Computed values

Within RPBE on rescaled r2SCAN geometries, one S atom captured by the O monovacancy in tetragonal IrO2 in P4_2/mnm (S coordinated by 3 Ir and 1 O, vacancy formation energy included, S referenced to S2 gas and removed O to elemental O) (remark: not checked against measurements) is found to have a solution energy E_sol excluding zero-point energy of 1.64 eV and a solution energy E_sol with r²SCAN ZPE of 1.71 eV.